NbW2Mo5 [I4/mmm] by r²SCAN → theoretical energy gap 0.0 eV
La3CuAl3Sn2 [P-62m] by r²SCAN → DOS at the Fermi level (SOC included) 0.45 per eV per atom
eriochalcite (CuCl2·2H2O) by HSE → largest absolute integrated magnetization in any Cu atomic sphere 0.75 μ_B
Ca3Cu2Zn2Si4 [Immm] by r²SCAN → ρλ along the worst axis 30.9 ×10⁻¹⁶ Ω m²
Ba2Ag4SbAs3 [P-4m2] by r²SCAN → d_NN(Ag–As) 2.60 Å, d_NN(Ag–Sb) 2.80 Å, d_NN(Ba–As) 3.48 Å
Ba3Zn2Al4 [C2/m] by r²SCAN → unscreened Drude plasma energy 2.32 eV, smallest principal Drude plasma energy ħω_p 1.80 eV, lowest plasmon excitation energy 10.14 eV, solar-weighted absorptance of an optically thick sample 48 %, fraction of daylight transmitted by a 10-nm-thick film 28 %, hyperbolic spectral bandwidth Δ(ħω) 0.00 eV
Rh3SbTe [Pmc21] by r²SCAN → 5s-projected electron count per Te site in the occupied bands 1.7, Te 5s-band center vs. E_F (occupied states) -12.61 eV, 5p-projected electron count per Te site in the occupied bands 3.9, Te 5p-band center vs. E_F (occupied states) -4.58 eV
YCoAl11 [C2/m] by r²SCAN → d_NN(Co–Al) 2.53 Å, NN Al–Al separation 2.55 Å, d_NN(Y–Al) 3.22 Å
Ca3GaSn12 [P4/mmm] by r²SCAN → imaginary part of the interband dielectric function at 3 eV 8.5, imaginary part of the interband dielectric function at 5 eV 3.9
YZr2Co3 [P4/mmm] by r²SCAN → lightness (L*) 75, color coordinate a* 0.00, yellowness (b*) -3, C*_ab 3
Sc4FeGa12 [Im-3m] by r²SCAN → d_NN(Fe–Ga) 2.37 Å, NN Ga–Ga separation 2.72 Å, d_NN(Sc–Ga) 2.93 Å
La2Pd5Ge2 [P4/mmm] by r²SCAN → B_0 112 GPa
La4In2S [C2/m] by r²SCAN → La-5d N(E_F) per eV per La atom 0.94, La-4f N(E_F) per eV per La atom 0.091, In-5s N(E_F) per eV per In atom 0.013, In-5p N(E_F) per eV per In atom 0.56, S-3p N(E_F) per eV per S atom 0.043
TaNbPtAu [P4mm] by r²SCAN → reflection dip wavelength λ_dip 410 nm, reflectivity at the dip wavelength 48 %
ordered Rb0.5K2.5As [P3m1] by r2SCAN+rVV10 → d_NN(K–As) 3.33 Å, d_NN(Rb–K) 3.46 Å
C14H42CdN4O16 [C2] by r2SCAN+rVV10 → B/G ratio 2.20, longitudinal acoustic velocity 4.25 km s⁻¹, shear wave velocity 2.26 km s⁻¹, v_m 2.52 km s⁻¹, Debye temperature T_D 377 K, minimal lattice thermal conductivity (k_min) 1.2 W/m-K
CaNi4Si4 [I4/m] by r²SCAN → Ca-site V_zz 3.54 ×10²¹ V/m², Ca-site field-gradient asymmetry parameter 0.00, magnitude of C_Q(Ca) 3.49 MHz, Ca NQR frequency ν_NQR (highest line) 0.748 MHz, Ni-site V_zz 1.32 ×10²¹ V/m², Ni-site field-gradient asymmetry parameter 0.56
BaSc2As2O [P4/mmm] by r²SCAN → ΔE_f -2.1 eV atom⁻¹
Ti5Ru6In [Immm], 99Ru Mössbauer spectrum by r²SCAN → ⟨δ⟩ relative to Ru metal -0.12 mm/s
Cs2LiSrCl5 [Cmc21] by r2SCAN+rVV10 → 5p-projected electron count per Cs site in the occupied bands 6.0, occupied Cs 5p band centre relative to the VBM -5.76 eV, 3p-projected electron count per Cl site in the occupied bands 5.8, occupied Cl 3p band centre relative to the VBM -0.96 eV
Ba5Mg4Au4 [I4/m] by r²SCAN → 5p-projected electron count per Ba site in the occupied bands 6.0, Ba 5p-band center vs. E_F (occupied states) -14.33 eV, 5d-projected electron count per Au site in the occupied bands 9.8, Au 5d-band center vs. E_F (occupied states) -4.65 eV
Na2Ni2NpSe4 [P-1] by r²SCAN → d_NN(Ni–Se) 2.41 Å, d_NN(Np–Se) 2.83 Å, d_NN(Na–Se) 3.02 Å
AgTa(AsO4)2 [P-3m1] by r²SCAN → volume 14 A^3/atom
Hf3MnB7 [Cmcm] by r²SCAN → theoretical energy gap 0.0 eV
YPtSi [P-6m2] by r²SCAN → DOS at the Fermi level (SOC included) 0.65 per eV per atom, SOC-corrected cohesive energy 5.87 eV atom⁻¹
KNaHfCl6 [P-31c] by r2SCAN+rVV10 → basal-plane hole effective mass 27 m₀, hole effective mass along c 7.4 m₀
CoCu3Be4 [P4/mmm] by r²SCAN → absorption cross section per unit volume of a small sphere in water from 400 to 700 nm 26 μm²/μm³, absorption cross section per unit volume of a small sphere in water from 700 to 1350 nm 2.8 μm²/μm³
Tl4InBr7 [C2/m] by HSE → theoretical smallest direct gap 2.66 eV, theoretical E_g (with SOC) 2.61 eV, theoretical lowest direct energy gap with spin–orbit effects 2.63 eV
Li6Ho(BO3)3 [P21/c] by r2SCAN shifted to the HSE06 gap (remark: 4f levels left out) → threshold energy for direct absorption of 1 per micrometer 7.33 eV, theoretical absorption onset relative to the band gap 0.74 eV, threshold energy for direct absorption of 10 per micrometer 8.18 eV, direct absorption coefficient at 589 nm 0.00 per μm, ideal PCE at 0.5 μm absorber thickness (direct transitions only) 0.0 %
C9H16Cl2NO8Pr [P-1] by r2SCAN+rVV10 → energy separation between the two highest valence bands 0.03 eV
Rb3WF7 [P4/mbm] by r2SCAN+U → electron DOS effective mass 28 m₀, conduction band effective density of states N_c at room temperature 3.7e+21 cm^-3, energy distance to the next-lowest conduction band with the same spin orientation 0.00 eV, energy distance to the bottom of the conduction band of opposite spin 0.95 eV, valence-band hole effective mass 17 m₀, hole DOS mass m_dh 13 m₀
K3Tl3SrI8 [R-3m] by r2SCAN+rVV10 → mean atoms-in-molecules (AIM) charge on K 0.83 e, mean atoms-in-molecules (AIM) charge on Tl 0.60 e, mean atoms-in-molecules (AIM) charge on Sr 1.54 e, mean atoms-in-molecules (AIM) charge on I -0.73 e